* Mo(110)/a-Al<sub>2</sub>O<sub>3</sub>/Mo(110), Al atom (bonded to 4 O at 1.83 to 2.01 Å and 2 Mo at 2.80 to 3.14 Å; 2.4 Å into the amorphous Al2O3 from the electrode's outer plane) in a stack: r2SCAN ΔSCF (remark: atoms' shifts narrowly missed their lab check; one small model of the interface; the stack has a lower, rebuilt form; the oxide's binding energies are probably too high) Al 2p core-electron binding energy (CEBE) from the Fermi level, with one-line calibration to experiment 74.16 eV
* the reaction CH3CHCH2* → CH2CHCH2* + H* on Ir(211) precovered with 7.3 CO per nm², 1.09 nm² cell: rev-vdW-DF2 (remark: not checked against measurements; the layer rearranges into a higher form than its reference, and a lower one may exist; the layer rearranges into a lower form than its reference; the layer has a lower arrangement that the search missed) energy of reaction with all species adsorbed separately -0.26 eV
* baddeleyite-type HfO<sub>2</sub>, Ta–Lu defect pair (TaHf–LuHf), lowest-energy configuration for each charge state: HSE (remark: not checked against measurements) ΔE^f (q = 0, hydrostatic, ΔV/V<sub>0</sub> = -1.5%) 25 meV, ΔE^f (q = 0, hydrostatic, ΔV/V<sub>0</sub> = +1.5%) -30 meV, formation energy at -2% (001) biaxial strain relative to the unstrained crystal, q = 0 28 meV, formation energy at +2% (001) biaxial strain relative to the unstrained crystal, q = 0 -50 meV, formation energy relative to the unstrained crystal at -1% strain under [100] uniaxial stress, defect charge 0 8 meV, formation energy relative to the unstrained crystal at +1% strain under [100] uniaxial stress, defect charge 0 -10 meV
* amorphous In-Ga-O with In:Ga = 3:1, O atom (bonded to 4 In; 2.63 Å from the defect) at an O vacancy (charge +2; the missing O was bonded to 3 In and 1 Ga; nearest metals In at 2.2 Å, Ga at 2.2 Å, In at 2.3 Å, In at 2.5 Å and In at 3.3 Å): r²SCAN (remark: not checked against measurements; a learned potential made the glass; the structure isn't a minimum in HSE06; without the cell's charged background, about 0.2 eV higher per unit of positive charge; with the core hole its sign may differ) initial-state O 1s core-level shift (CLS) from the mean O binding energy in the defect-free film 0.89 eV, initial-state O 1s core-level binding energy shift relative to the same atom in the defect-free structure 0.77 eV
* Sb substituting for Bi in free-standing monolayer BiOCl: rev-vdW-DF2 (remark: not checked against measurements) E<sub>f</sub>^0 referenced to solid antimony and solid bismuth 0.27 eV
* sapphire (Al<sub>2</sub>O<sub>3</sub>), Zr–F defect pair (ZrAl–FO), charge +1, spin 1/2, about C1 symmetry, nucleus: Zr with 5 O at 1.99 to 2.16 Å and 1 F at 2.12 Å, part of the defect and with the most spin: PBEsol on HSE06 geometries (remark: hardly checked against measurements for such a metal; much of the isotropic part may be the PAW potential's error; the isotropic part is numerically unsure by about 3 MHz; the orbital term is left out, and may be large; the isotropic part lacks core polarization) isotropic component of the ⁹¹Zr hyperfine tensor 101 MHz
* (11-20) face of 4H-SiC terminated by hydrogen, reaction Al(CH3)3(g) + H* → Al(CH3)2* + CH4(g) (exchange with a surface group; the two bonds swap partners) at a surface Si atom, 1.07 nm² supercell: transition-state theory on HSE06-D3(BJ)//r2SCAN+rVV10 (remark: not checked against measurements) log10 of the reaction rate per free site (s⁻¹) from the gas phase at 1 Torr and 1100 °C -2.5, log10 of the reaction rate per free site (s⁻¹) from the gas phase at 1 Torr and 1350 °C -1.8, log10 of the reaction rate per free site (s⁻¹) from the gas phase at 1 Torr and 1600 °C -1.3, log10 k for the surface reaction of the adsorbed reactant (k in s⁻¹, 1100 °C) 6.3, log10 k for the surface reaction of the adsorbed reactant (k in s⁻¹, 1350 °C) 7.2, log10 k for the surface reaction of the adsorbed reactant (k in s⁻¹, 1600 °C) 7.9
* a shorted capacitor of polar (Pca21) Hf0.5Zr0.5O2 (001) between Mo(110) electrodes, 8 cation planes thick, ordered alloy, bcc Mo strained to fit the film, abrupt single-domain model, polarization counted from cubic fluorite, with Mg in place of all the outermost cations and 1 O removed for each outermost cation at its top interface, polarized toward the top interface, planes counted from the interface that the polarization points away from: r2SCAN+rVV10 (remark: not checked against measurements; the film became distorted at an interface) PDOS of cation plane 1 at the Fermi level 0.082 per eV per cation, PDOS of cation plane 2 at the Fermi level 0.0045 per eV per cation, PDOS of cation plane 3 at the Fermi level 0.00023 per eV per cation, PDOS of cation plane 4 at the Fermi level 2e-05 per eV per cation, PDOS of cation plane 5 at the Fermi level 4e-05 per eV per cation, PDOS of cation plane 6 at the Fermi level 0.00046 per eV per cation
* wurtzite GaN (0001) film sandwiched between short-circuited VO<sub>2</sub>-terminated SrVO<sub>3</sub>(001) electrodes, 8-cation-layer film, SrVO<sub>3</sub> (cubic perovskite) strained to the film lattice, abrupt monodomain model: LDA on r2SCAN+rVV10 geometries (remark: not checked against measurements; an electrode reconstructed; sensitive to spin; a band edge is near the Fermi level in r2SCAN+rVV10, so carriers may spill into the film) normal component of the electric field within the film (negative if directed against the polarisation) -8.2 MV/cm
* aqueous oxidation of the Si-H bond of Si-H on the dimer of a nine-atom cage cut from Si(100) and capped with H (a cluster model of silicon) by H2O2 with HF, 3 extra waters included explicitly, relative to the preassociated etchant at 1 M, single-step oxidation path: r2SCAN-D4/SMD//B3LYP-D4 (remark: this method missed its lab check) ΔG‡ at 25 °C (maximum rise in G from the reactants or any prior minimum) 97.2 kJ/mol, lg(k/s⁻¹) per bond from Eyring theory at 25 °C and c(preassociated etchant) = 1 mol/L -4.2
* *SiF<sub>2</sub>I → *SiF<sub>2</sub> + *I on Mo<sub>5</sub>Si<sub>3</sub>(110) (Si-terminated): rev-vdW-DF2 (remark: this method missed its lab check) E<sub>TS</sub> − E<sub>IS</sub>, with the adsorbed reactant as initial state 0.25 eV
* wurtzite AlN [#186], substitutional Re on the Al site (ReAl), spin-polarized, total moment 0 μB at charge state +4 and 1 μB at charge state +3: DD-r2SCAN (remark: an unsure charge correction; such values missed their lab check) vertical optical emission energy, conduction band to defect, charge +4 before capture 5.40 eV, Franck-Condon photoionization energy for hole release from charge +4 1.25 eV
* (110)-oriented germanium with hydrogen surface termination outside the reaction site, band of the bend of GeH bonded to three Ge (2 modes per cell) beside the reacting site before the step SiH3CH3(g) → SiH2CH3* + H* (at two bonded surface atoms (bare Ge and bare Ge)), cell area 1.4 nm²: r2SCAN+rVV10 ω<sub>harm</sub> (lowest mode of the band) 566 1/cm, position of the band's highest-lying mode in the harmonic approximation 580 1/cm
* charge-compensated Be-doped tetragonal Hf<sub>0.5</sub>Zr<sub>0.5</sub>O<sub>2</sub> (P42/nmc) with Be on 3.12% of cation sites and vacancies on 1.56% of O sites, epitaxially strained to the (111) plane of the polar phase at 0% biaxial strain, in its own lowest-energy orientation, single Zr<sub>16</sub>Hf<sub>15</sub>BeO<sub>63</sub> SQS: r²SCAN (remark: the same calculation in r2SCAN+rVV10 missed its lab check) energy relative to the polar orthorhombic Pca2_1 film 24.4 meV per formula unit
* clean Si(001)-(2×1) with rebonded SB steps, reaction NH3(g) → NH2* + H* (dissociative adsorption) at the two atoms of the upper terrace's last dimer (bare Si and bare Si), 4.73 nm² surface cell: r2SCAN+rVV10 (remark: the steps were kept buckled, though a level form with spins is lower in some methods) zero-point vibrational contribution to the activation energy out of the adsorbed precursor state -0.20 eV, zero-point energy correction to the transition-state energy relative to the separated reactants -0.06 eV, ΔE<sub>ZPE</sub> of adsorption, prior to reaction 0.14 eV, change in zero-point energy from the separated reactants to the product -0.01 eV
* gaseous Hf(CF3)(OMe)3, name: trimethoxo(trifluoromethyl)hafnium: binary-encounter-Bethe (BEB) theory on G0W0 levels//ωB97X-D3(BJ) (remark: not checked against measurements) total electron-impact ionization cross section Q<sub>ion</sub>(100 eV) 23.6 Å², total electron-impact ionization cross section Q<sub>ion</sub>(200 eV) 20.0 Å², total electron-impact ionization cross section Q<sub>ion</sub>(500 eV) 12.5 Å², total electron-impact ionization cross section Q<sub>ion</sub>(1000 eV) 7.73 Å²
* the aqueous cleavage of the Sn-O bond of Sn(OH)3-OSn(OH)3 (a cluster model of SnO2) by H3PO4, 1 further explicit water, etchant at 1 mol/L, a path on which the metal first binds the new group: PBE0-D3(BJ)/SMD//B3LYP-D4 (remark: this method missed its lab check; includes the metal's uptake of water; the metal may hold too few waters; forms with a further bridge, which can be much lower, were left out) ΔG of the reactant complex vs. separated reactants (25 °C) -27.0 kJ/mol, Gibbs free energy at 25 °C of intermediate Int1 (after the metal binds a new ligand other than water, before bond cleavage) referenced to the infinitely separated reactants -69.2 kJ/mol, Gibbs energy ΔG of transition state 2 (transfer of hydrogen) relative to the infinitely separated reactants at 25 °C -52.1 kJ/mol, free energy of intermediate 2, with the bond unbroken and a new non-aqua ligand on the metal centre, relative to the isolated reactants at 25 °C -63.7 kJ/mol, relative Gibbs energy of the post-reaction complex (25 °C, separated reactants as zero) -31.5 kJ/mol
* gaseous Ir(CO)3, name: tricarbonyliridium: binary-encounter-Bethe (BEB) theory on G0W0 levels//ωB97X-D3(BJ) (remark: not checked against measurements) total electron-impact ionization cross section Q<sub>ion</sub>(8 eV) 0.0201 Å², total electron-impact ionization cross section Q<sub>ion</sub>(10 eV) 0.499 Å², total electron-impact ionization cross section Q<sub>ion</sub>(12 eV) 1.50 Å², total electron-impact ionization cross section Q<sub>ion</sub>(15 eV) 2.91 Å², total electron-impact ionization cross section Q<sub>ion</sub>(20 eV) 5.71 Å², total electron-impact ionization cross section Q<sub>ion</sub>(30 eV) 10.4 Å²
* bare TiO<sub>2</sub> anatase (101) surface, C atom (bonded to 3 H and Si; one of 3 alike) of intact adsorbed SiMe3(NMe2), surface coverage 0.86 nm⁻²: r2SCAN ΔSCF on r2SCAN+rVV10 geometries (remark: not checked against measurements) shift in carbon 1s binding energy from its value for C bonded to 3 H and one Si in N,N-dimethyltrimethylsilylamine vapour 0.15 eV, C 1s XPS binding energy shift due to initial-state effects, relative to C attached to 3 H and Si in N-(trimethylsilyl)dimethylamine (TMSDMA) vapor 1.09 eV, ΔBE_FS(C 1s) (final-state term, vs C bonded to 3 H and Si in gas-phase Me3SiNMe2) -0.94 eV
* the second transition state in the aqueous oxidation of the Si-Si bond of SiF-Si at a corner of a ten-atom cage cut from silicon and capped with H, as on a (111) face (a cluster model of silicon) by ClO⁻, 3 further explicit waters, etchant at 1 mol/L, multistep oxidation; at this point: Si-O forms, Si-Si breaks and O-Cl breaks: B3LYP-D4/C-PCM Si–Si_LG distance (LG: leaving group) 2.409 angstrom, magnitude of the imaginary vibrational frequency 146 1/cm
* surface reaction Al(acac)Cl(ads) → AlCl(ads) + acac(ads) on the Al/Ru termination of RuAl(110), acac: acetylacetonate: rev-vdW-DF2 (remark: DFT didn't follow the whole path) Al-O bond length in the transition state (breaking bond) 2.32 angstrom, magnitude of the TS imaginary frequency with the slab atoms held fixed 157 1/cm, Bader charge on the adsorbate in the transition state (net) -0.61 e, zero-point energy correction to the forward activation energy 0.00 eV
* dissociation of adsorbed SiH<sub>2</sub>I<sub>2</sub> into adsorbed SiHI<sub>2</sub> and H on Br-covered, Si-terminated tetragonal MoSi<sub>2</sub>(112) (6.5 Br nm⁻²), surface cell area 1.24 nm²: RPBE//rev-vdW-DF2 (remark: the layer has a lower arrangement that the search missed; the surface itself rearranges; the layer rearranges into a higher form than its reference, and a lower one may exist; it binds differently on the clean surface) change in apparent activation energy relative to the clean surface, both measured from the gas phase 2.31 eV
* initially adsorbate-free monoclinic WO<sub>3</sub>(001) after uptake of 2.8 HBr per nm², 1.08 nm² surface cell: HSE06//r2SCAN+rVV10 valence-band maximum (VBM) of the upper half-slab on the absolute vacuum scale -7.83 eV, E<sub>LUMO</sub> − E<sub>vac</sub> for the upper half of the slab -6.22 eV
* unterminated a-InGaZnO<sub>4</sub> slab, etch step (*Br)(*O)2ZnBr → the surface without it + ZnBr2(g) (ZnBr2 leaving; once the site has reacted with 2 HBr), at the Zn that starts bonded to O at 1.92, O at 2.03, Br at 2.33 and Br at 2.63 Å, whose 1.92 Å bond breaks, whose 2.03 Å bond breaks, 1.16 nm² cell: rev-vdW-DF2//r2SCAN+rVV10 (remark: not checked against measurements; one patch of a glass that a learned potential made; other bonds change too) reaction energy ΔE with the products at infinite separation 1.71 eV, desorption energy E<sub>des</sub> of the volatile product 1.29 eV
* reaction ZrBr4(g) + 4 SiH2I2(g) → ZrSi2(s) + 2 SiBr2(g) + 4 H2(g) + 8 I(g): r2SCAN+rVV10//rev-vdW-DF2 (remark: this method missed its lab check, putting depositions too far uphill) ΔE<sub>el</sub> for the reaction 17.96 eV, Gibbs free energy of reaction at 200 °C and 1 bar partial pressure of each gas 13.31 eV, Gibbs free energy of reaction at 300 °C and 1 bar partial pressure of each gas 12.37 eV, Gibbs free energy of reaction at 400 °C and 1 bar partial pressure of each gas 11.43 eV
* amorphous HfSiO4, reaction Si-O + HCl → Si-Cl + H-O of one molecule with one Si-O bond, at one 1.65 Å bond picked as typical, with the attacked Si bonded to 4 O, and the leaving O to 1 Si and 2 Hf at angles of 125° and 137° to the bond: PBE0-D3(BJ) on r2SCAN+rVV10 geometries (remark: a learned potential made the glass) theoretical band gap at Γ of the host cell before the molecule is added 6.57 eV, theoretical HOMO–LUMO gap of the reactant-complex cell at Γ 5.67 eV, theoretical E<sub>g</sub>(Γ) of the product cell 6.67 eV
* F-covered α-cristobalite SiO<sub>2</sub>(101) (4.9 F atoms/nm²), one impact of a neutral 50 eV Ar atom, target at 0 K, bombarded at normal incidence, line of incidence 0.67 Å from F (0.9 Å above the surface) and 1.21 Å from Si (0.6 Å deep), depth zero at the highest host atom, negative on the vacuum side: r2SCAN molecular dynamics (remark: one trajectory, not a mean) E<sub>kin</sub>,slab(t = 0.8 fs) 0.00 eV, E<sub>kin</sub>,slab(t = 5 fs) 0.00 eV, E<sub>kin</sub>,slab(t = 9.2 fs) 0.03 eV, E<sub>kin</sub>,slab(t = 13.4 fs) 1.50 eV, E<sub>kin</sub>,slab(t = 16.1 fs) 6.50 eV, E<sub>kin</sub>,slab(t = 19.2 fs) 13.13 eV
* beta-Ga<sub>2</sub>O<sub>3</sub> [#12], C in an interstitial position (C<sub>i</sub>), charge +1, spin 1/2, about C1 symmetry, nucleus: Ga with 6 O at 1.92 to 2.14 Å, 4.58 Å from the atom with the most spin: DD-PBE0 on HSE06 geometries (remark: this charge is never the stable one; the isotropic part lacks core polarization) isotropic hf interaction constant a of ⁶⁹Ga 48.7 MHz, b(⁶⁹Ga) (axial hf term, A∥ = a + 2b) 1.79 MHz
* orthorhombic (Pca2_1) HfO<sub>2</sub>(111) ferroelectric capacitor with Ru(0001) electrodes at zero bias, 10 cation layers thick, hcp Ru strained to match the film, abrupt interfaces, single domain, polarization relative to cubic fluorite: PBEsol on r2SCAN+rVV10 geometries (remark: not checked against measurements) normal component of the electric field within the film (negative if directed against the polarisation) 1.0 MV/cm
* Pd in place of one Si atom in the top plane of the Co/Si-terminated CoSi(100) surface: r2SCAN+rVV10 on rescaled rev-vdW-DF2 geometries (remark: the same calculation in rev-vdW-DF2 missed its lab check on pure metals; the slab may have a lower magnetic state) E<sub>seg</sub> (vs. equivalent site 4.4 Å deep, negative when this site is preferred) -0.74 eV
* bare, unpassivated (110) GaAs, surface As atom (bonded to 2 Ga and As; 1.0 Å above the adsorbate-free surface's top heavy atom) beside reacted SF6 (split into F3S (with no bond to the surface) and 3 × F (on Ga)), surface coverage 0.74 nm⁻²: PBEsol ΔSCF on r2SCAN+rVV10 geometries (remark: its lab check passed, but had no case like this; its calibration, in a metal, may not carry over; other products may be lower) binding energy E<sub>b</sub> of the arsenic 3d5/2 level with respect to the vacuum level of the surface without adsorbates (calibrated to one measured line) 46.00 eV
* rutile GeO2 [P42/mnm], Ca migration by the interstitial mechanism, path: the lowest for long-range travel along one line, charge +2: HSE (remark: a rival form or path lies close; not checked against measurements) lowest principal value of the migration dipole tensor, P<sub>saddle</sub> − ⟨P<sub>ground</sub>⟩ with the ground state averaged over its orientations (positive when it dilates the lattice) -21.7 eV, ΔP<sub>2</sub> (ΔP<sub>1</sub> ≤ ΔP<sub>2</sub> ≤ ΔP<sub>3</sub>), principal values of the saddle-point elastic dipole minus the orientation-averaged ground-state dipole, positive = expansive 3.2 eV, largest eigenvalue of ΔP<sub>ij</sub> = P<sub>ij</sub>(saddle) − ⟨P<sub>ij</sub>(ground state)⟩ averaged over orientations (positive for lattice expansion) 14.3 eV